gaseous WO2(OH)2, name: dihydroxodioxotungsten; ωB97M-V//ωB97X-D3(BJ); contribution of tungsten 5d atomic orbitals to the molecular orbital holding the excess electron in the relaxed anion: 63 %; contribution of oxygen 2p atomic orbitals to the molecular orbital holding the excess electron in the relaxed anion: 16 %; contribution of tungsten 6s atomic orbitals to the molecular orbital holding the excess electron in the relaxed anion: 13 %; root-mean-square (RMS) radius of the orbital occupied by the extra electron in the geometry-optimized anion: 1.5 Å
a-InGaZnO (In:Ga:Zn = 3:1:1), O atom (bonded to 2 In and 1 Ga at 1.88 to 2.28 Å), defect-free, quenched sample 2; HSE06 on r2SCAN geometries (remark: such values missed their lab check; a learned potential made the glass); oxygen-17 quadrupolar coupling C_Q: 4.09 MHz
an isolated pair of neutral As and Y atoms, lowest electronic state found, head-on collision, by centre-of-mass energy; scalar-relativistic MP2 (remark: not checked against measurements; less sure, as one determinant describes the pair poorly); turning-point distance for a collision energy of 30 eV: 1.406 Å
substrate-free film of 5 cation planes cleaved parallel to (111) from a rhombohedral HfO<sub>2</sub> crystal (R3), indexed on a 5.1 × 5.1 × 5.1 Å cell, at +1.5% biaxial strain, bare, faces named by its polarization as cut; PBEsol on r2SCAN+rVV10 geometries (remark: not checked against measurements; the film left that phase as it relaxed, and what it became depends on the search); surface excess energy per unit area, averaged over both sides and referenced to the equally strained crystal: 0.938 J m⁻²; energy difference ΔE relative to the undeformed monoclinic (P21/c) bulk crystal: 475.4 meV per cation; vacuum level step across the film (positive-polarization side minus negative-polarization side): -1.92 eV
hydrolytic Si–Si scission of SiH(GeH<sub>3</sub>)(SiH<sub>3</sub>)-SiH<sub>3</sub>, a cluster model for SiGe, in water, 3 further explicit waters, in pure water, direct path with no adduct; LC-ωPBE-D3(BJ)/SMD//B3LYP-D4 (remark: this method missed its lab check; the change with temperature is unreliable); lg(k/s⁻¹) per bond from Eyring theory in pure H2O at 80 °C: -11.0; lg(k/s⁻¹) per bond from Eyring theory in pure H2O at 160 °C: -8.1
amorphous In-Ga-Zn oxide (In:Ga:Zn = 2:1:1), 18 Ga atoms, defect-free, quenched sample 4; r2SCAN with semicore states (remark: such values missed their lab check; a learned potential made the glass); mean absolute ⁷¹Ga NQCC (C_Q) over all Ga nuclei: 15.2 MHz; mean absolute value of C_Q (eQV_zz/h) for ⁷¹Ga in the 11 GaO4 units: 16.0 MHz; mean absolute value of C_Q (eQV_zz/h) for ⁷¹Ga in the 6 GaO5 units: 13.5 MHz
amorphous In-Zn-O with In:Zn = 1:3, In atom (with a share of the trapped electrons; neighbours O at 2.13, 2.25, 2.25 and 2.27 Å; nearest metal Zn at 2.70 Å; 4.24 Å from the defect) at interstitial H (charge -1; as a hydroxyl; nearest metals Zn at 2.2 Å, Zn at 2.3 Å, In at 2.5 Å, In at 2.6 Å and In at 2.6 Å); HSE06 on r2SCAN geometries (remark: such values missed their lab check, which had only other elements; a learned potential made the glass; it may ionize in a larger cell; metals trap two of the electrons, and in HSE06 such forms are almost never as stable as charge +1; includes a lasting rearrangement of the glass; the sign means little, as η is near 1); ¹¹⁵In quadrupolar coupling constant C_Q: -269 MHz; asymmetry η<sub>Q</sub> of the quadrupole coupling tensor: 0.91
the aqueous equilibrium [Ru(C2H5O7P2)(H2O)4] ⇌ [Ru(C2H5O7P2)(OH)(H2O)3]⁻ + H⁺, ligand, in any protonation state: 1-hydroxyethane-1,1-diphosphonate; r2SCAN-D4/SMD//B3LYP-D4 with 12 explicit outer waters (remark: the same calculation in ωB97M-V/SMD missed its lab check; the method's mean absolute error on like measurements is 2.6 log units); dissociation constant (pKa, 25 °C): 4.2
Si–O bond cleavage in Si(OH)<sub>3</sub>-OAs(OH)<sub>2</sub> (a cluster model of As-doped oxide) by OH⁻ in aqueous solution, 3 further explicit waters, etchant at 1 mol/L, associative path; LC-ωPBE-D3(BJ)/SMD//B3LYP-D4 (remark: this method missed its lab check); maximum Gibbs energy rise from the reactants or any minimum to a later transition state at 25 °C: 38.6 kJ mol⁻¹; common logarithm of the transition-state theory (TST) rate per bond per second in 1 molar etchant at 25 °C: 6.0
orthorhombic titanium monosilicide in Pnma, freestanding 0.5-nm-thick (001)-oriented thin film, 8 atomic layers, both faces Si/Ti-terminated and cut 1.13 Å above the next Si/Ti layer; r²SCAN; N(E<sub>F</sub>): 0.658 states/(eV atom)
vacancy of Se beside a vacancy of Se across the layer in free-standing monolayer 2H-WSe2; rev-vdW-DF2 (remark: such values missed their lab check); (0/−) charge transition level above the VBM: 1.41 eV; (0/−) charge transition level below the CBM: 0.19 eV; vacuum-aligned ε(0/-1): -3.90 eV; (−/2−) charge transition level above the VBM: 2.18 eV; (−/2−) charge transition level below the CBM: -0.58 eV; vacuum-aligned ε(-1/-2): -3.14 eV
orthorhombic Y<sub>2</sub>Ni<sub>2</sub>In in Cmmm, r2SCAN structure, axes c < a < b; HSE06 + Boltzmann transport with a constant mean free path (remark: the same calculation in r2SCAN missed its lab check; a component's sign depends on the scattering that is assumed; so anisotropic that a polycrystal's value can lie far from the mean); normal Hall coefficient at 295 K (low field along a, negative for n-type conduction): -3.59 ×10⁻¹⁰ m³/C; weak-field ordinary Hall coefficient at 295 K with the magnetic field along the b axis: -0.558 ×10⁻¹⁰ m³/C; normal Hall coefficient at 295 K in a weak magnetic field parallel to c (negative for n-type conduction): -0.380 ×10⁻¹⁰ m³/C; ordinary ⟨R<sub>H</sub>⟩ (295 K, B → 0, orientation average): -1.51 ×10⁻¹⁰ m³/C
a-InGaZnO (In:Ga:Zn = 3:2:1), O vacancy (charge +1; the missing O was bonded to 3 In; nearest metals In at 2.1 Å, In at 2.4 Å, In at 3.2 Å, In at 3.3 Å and Ga at 3.5 Å); HSE06 (remark: not checked against measurements; a learned potential made the glass; it may ionize in a larger cell); energy relative to the average of the two neighboring charge states (positive if this form is never stable): 0.62 eV
free-standing 2H-MoSe<sub>2</sub> monolayer with Cu at the Se site; r2SCAN+rVV10 + SOC (remark: such values missed their lab check); (+/0) charge transition level above the VBM: 0.28 eV; (+/0) charge transition level below the CBM: 1.18 eV; vacuum-aligned ε(+1/0): -5.20 eV; (0/−) charge transition level above the VBM: 1.14 eV; (0/−) charge transition level below the CBM: 0.32 eV; vacuum-aligned ε(0/-1): -4.34 eV
(0001)-oriented β-Si<sub>3</sub>N<sub>4</sub> with 6.0 NH<sub>2</sub> and 6.0 NH surface species per nm², band of the symmetric C-H stretch of CH3 bonded to N (mixed with the C-H stretch of CH2 bonded to C and N; one mode per cell) at the reacting site after the step N-H* + Hf(NEtMe)4 → N-Hf(NEtMe)3* + HNEtMe, 1.5 nm² cell; rev-vdW-DF2 (remark: not checked against measurements; the product may have lower forms); surface-normal component of the infrared intensity per cell: 80 km/mol
orthorhombic Pca2_1 Hf<sub>0.5</sub>Zr<sub>0.5</sub>O<sub>2</sub>:Sc (6.25% of cation sites) with compensating vacancies on 1.56% and additional uncompensated vacancies on 1.56% of the O sites, stress-free, one quasi-random Hf15Zr15Sc2O62 cell; r2SCAN+rVV10; V per cation: 33.47 Å^3; mean polar displacement of the anions from their fluorite sites: 0.275 Å